We ran harmonic transition-state theory on rev-vdW-DF2 on C$_{6}$H$_{6}$* + O* → cyclo[CCHCHCHCHCH]* + OH* on the Ru(10$\bar{1}$5) surface (remark: this method missed its lab check on barriers) and found that its log10(k$_{f}$/s⁻¹) at 200 °C, per site at unit coverages is -0.8, its log10(k$_{f}$/s⁻¹) at 300 °C, per site at unit coverages is 1.6, its log10(k$_{f}$/s⁻¹) at 400 °C, per site at unit coverages is 3.2 and its log10 k$_{b}$ (s⁻¹ per site, unit coverages) at 300 °C is 2.5.
We ran CCSD(T)//PBE0-D3(BJ) on the gas-phase reaction LaMe3 + H2O → LaMe2(OH) + CH4 (remark: not checked against measurements; the reactants first form a complex; the barrier from the reactants' complex may be much higher) and found that its enthalpy of activation, ΔH‡, at T = 298 K for a single step, with separated reactants as the zero of enthalpy is -74.6 kJ mol⁻¹.
When the recoil ejection of F from the surface of rearranged form of amorphous SiO2 with OH, then modified (added HF: 0.7 per nm²) (kick along the outward normal to the F atom, which has 1 F-Si bond to the surface and lies 1.47 Å below the highest atom, 1.45 nm² cell at 0 K, one trajectory after a recoil of 9.178 eV) is calculated with r2SCAN molecular dynamics (remark: a learned potential made the glass), the elevation of F relative to its starting height at an elapsed time of 5.75 fs is 0.54 Å, the elevation of F relative to its starting height at an elapsed time of 12.3 fs is 1.07 Å, the elevation of F relative to its starting height at an elapsed time of 18.69 fs is 1.50 Å, the elevation of F relative to its starting height at an elapsed time of 27.52 fs is 2.00 Å, the elevation of F relative to its starting height at an elapsed time of 38.02 fs is 2.52 Å and the elevation of F relative to its starting height at an elapsed time of 50.02 fs is 3.05 Å.
We ran RPBE//rev-vdW-DF2 on Al(CH$_{3}$)ClF_ads → Al(CH$_{3}$)Cl_ads + F_ads on aluminum-terminated RuAl(100) and found that its activation energy from the adsorbed reactant is 0.90 eV and its E$_{a}$,app (from the gas-phase reactant) is -0.65 eV.
We ran r²SCAN on the Σ19 (331)[1-10] symmetric tilt grain boundary in rock-salt MgO (remark: from thin grains and few k-points, so it can be tenths of an eV off) and found that its E$_{HOMO}$ − E$_{VBM}$,bulk is 0.03 eV and its lowest unoccupied level minus the bulk CBM is -1.76 eV.
We ran r²SCAN on an O atom (bonded to 1 In and 3 Zn; 3.72 Å from the defect) at interstitial H (charge +1; as a hydroxyl; nearest metals Zn at 2.3 Å, Ga at 2.4 Å, In at 2.5 Å, In at 2.8 Å and Zn at 3.0 Å) in a-InGaZnO$_{4}$ cooled at a rate of 3 × 10¹² K/s (remark: such values missed their lab check; a learned potential made the glass; includes a lasting rearrangement of the glass) and found that its oxygen-17 quadrupolar coupling C_Q is -2.84 MHz and its asymmetry η$_{Q}$ of the quadrupole coupling tensor is 0.82.
When the reaction 1/2 O2(g) → O(surface) on initially bare Cu(100), after adsorbing 11.8 O per nm² (1.01 nm² cell) is calculated with r2SCAN+rVV10 (remark: this method missed its lab check; a rebuilt layer, which a real surface needn't reach), the mean differential reaction energy over the range from zero to this coverage is -1.73 eV and the coverage-averaged reaction energy, 7.9 nm⁻² → this coverage is -1.06 eV.
When interstitial Cd in diamond cubic Si (Fd-3m) (net spin 1 μB at charge +1 and 0 μB at charge 0, in a metastable form at charge 0) is calculated with HISS (remark: one charge is never the lowest (negative U); such barriers missed their lab check, and real ones can be far lower), the electron capture barrier from Marcus theory (initial charge state +1) is 1.66 eV.
We ran LAK on r2SCAN geometries on an O atom (bonded to 2 In and 1 Ga; 3.82 Å from the defect) at interstitial H (charge -1; as a hydroxyl; nearest metals Ga at 2.4 Å, Zn at 2.6 Å, In at 3.0 Å, Ga at 3.1 Å and Zn at 3.3 Å) in amorphous multicomponent oxide with In, Ga and Zn cations in a mole ratio of 1:3:2 (remark: such values missed their lab check; a learned potential made the glass; metals trap two of the electrons, and in HSE06 such forms are almost never as stable as charge +1; includes a lasting rearrangement of the glass) and found that its oxygen-17 quadrupolar coupling C_Q is 5.16 MHz.
When an interstitial O2 molecule in amorphous In-Ga oxide (In:Ga = 1:1) (at a site beside a void where it rests at charge 0 as a triplet O2 molecule, with O bonded to no metal, and O bonded to no metal) is calculated with DD-PBE0 (remark: a learned potential made the glass; not checked against measurements, and a related check on crystals missed; one site in one model; includes a lasting rearrangement of the glass), the effective correlation energy U_eff is -0.73 eV.
We ran r²SCAN on the Nb adatom on the Nb/Si-terminated (11$\bar{2}$0) surface of C40 NbSi$_{2}$ (ideal cut, lowest-energy termination) (remark: not checked against measurements; a lower path may exist; uses lower magnetic states in which it wasn't relaxed; this ideal face wouldn't be stable in equilibrium) and found that its jump attempt frequency across [001] in Vineyard's harmonic transition state theory is 3.3 THz and its magnitude of the imaginary frequency at the saddle point, across [001] is 1.8 THz.
When YNi4B (P6/mmm) ((0001) top surface, current along [11-20], single crystal with fully diffuse surfaces) is calculated with r2SCAN + a Boltzmann size-effect model (remark: not checked against measurements; its bulk resistivity comes from a calculation that missed its lab check), the electrical resistivity as a 5 nm thin film at 295 K is 45.0 μΩ-cm, the electrical resistivity as a 10 nm thin film at 295 K is 37.2 μΩ-cm and the electrical resistivity as a 20 nm thin film at 295 K is 32.9 μΩ-cm.
We ran r²SCAN on an O atom (bonded to 2 In and 2 Zn at 2.00 to 2.26 Å) in amorphous In-Zn oxide (In:Zn = 1:2) (defect-free, quenched sample 2) (remark: such values missed their lab check; a learned potential made the glass) and found that its oxygen-17 quadrupolar coupling C_Q is 2.84 MHz and its asymmetry η$_{Q}$ of the quadrupole coupling tensor is 0.26.
We ran HSE06 ΔSCF on r2SCAN+rVV10 geometries on an N atom (in C6H18HfN3; bonded to 2 C and Hf; N-C 1.45 to 1.47 Å, N-Hf 2.07 Å) of the adsorbed product of the step Hf(NMe2)4 → Hf(NMe2)3* + NMe2* on bare rutile TiO2(110) (coverage 0.87 per nm²) (remark: not checked against measurements; the product may have lower forms) and found that its N 1s core-level shift with respect to N bound to 2 C and Hf in gas-phase Hf(NMe2)4 is 0.61 eV.
When the Ru interstitial (Ru$_{\mathrm{i}}$) in Nb$_{2}$N (diniobium nitride) (P$\bar{3}$1m, no. 162) is calculated with r²SCAN (remark: not checked against measurements; a lower, disordered structure isn't counted), the Ru defect formation energy (reference: elemental bulk Ru) is 5.89 eV.
We ran r²SCAN on an O atom (of a hydroxyl; neighbours Ga at 1.89 Å (which has 4 O), Zn at 2.06 Å (4 O); H at 0.965 Å; 0.97 Å from the defect) at interstitial H (charge +1; as a hydroxyl; nearest metals Ga at 2.4 Å, Zn at 2.6 Å, Zn at 2.7 Å, Zn at 2.8 Å and Ga at 3.2 Å) in amorphous multicomponent oxide with In, Ga and Zn cations in a mole ratio of 1:3:6 (remark: not checked against measurements; a learned potential made the glass; without the cell's charged background, about 0.2 eV higher per unit of positive charge; with the core hole its sign may differ) and found that its O 1s XPS binding energy shift (initial-state approximation) referenced to the mean of all O sites in the defect-free film is 0.94 eV and its initial-state oxygen 1s core-electron binding energy minus that of the same atom without the defect is 1.30 eV.